Computed values

B-O5Ta2, Hf_Ta | r2SCAN meta-GGA | dNN(Hf–O) at q = +1 1.93 Å | off-center distance of the Hf dopant, charge state +1 0.24 Å | dNN(Hf–O) at q = 0 1.97 Å | off-center distance of the Hf dopant, charge state 0 0.13 Å
Dy2O3 (Ia-3), Hf_Dy, Wyckoff 8a site, 6-fold coordinated by O, mean neighbour distance 2.28 Å | r2SCAN meta-GGA | dNN(Hf–O) at q = -1 2.11 Å | off-center distance of the Hf dopant, charge state -1 0.30 Å
rutile O2Sn, Hf_Sn | HSE06 hybrid DFT | dNN(Hf–O) at q = 0 2.09 Å | off-center distance of the Hf dopant, charge state 0 0.00 Å
ferroelectric LiNbO3, Hf_Li | DD-RSH-CAM (remark: this charge state isn't settled) | dNN(Hf–O) at q = +3 2.03 Å | off-center distance of the Hf dopant, charge state +3 0.03 Å | dNN(Hf–O) at q = +2 2.02 Å | off-center distance of the Hf dopant, charge state +2 0.02 Å